Task: estimate the transition-state theory on r2SCAN+rVV10 (no better than guessing on published processes) result for the initial uptake of (1-ethyl-1,4-cyclohexadiene)(ethylbenzene)ruthenium after the inhibitor butanal (100 Pa; a layer with a one-molecule gap in each cell wherever it stays) on clean Ru(0001) surface versus an a-SiO2 surface with 4.1 OH groups per nm² (precursor pressure of 10 Pa) (remark: this method missed its lab check on sticking probabilities; first steps on ideal surfaces, not a film's selectivity; one patch of a glass that a learned potential made; the limits are for a further step that takes 1 s or no time; the reference surface relaxed to a lower form; the slab has a lower form; this approach missed its lab check on selectivity; uptake on Ru(0001) is rough; uptake on SiO2 is rough).
Answer: lower limit of log10 of the uptake rate on Ru(0001) over that on SiO2 (150 °C) -12.0, lower limit of log10 of the uptake rate on Ru(0001) over that on SiO2 (250 °C) -10.3, lower limit of log10 of the uptake rate on Ru(0001) over that on SiO2 (350 °C) -8.6, upper limit of log10 of the uptake rate on Ru(0001) over that on SiO2 (150 °C) -7.7, upper limit of log10 of the uptake rate on Ru(0001) over that on SiO2 (250 °C) -3.1 and upper limit of log10 of the uptake rate on Ru(0001) over that on SiO2 (350 °C) -1.0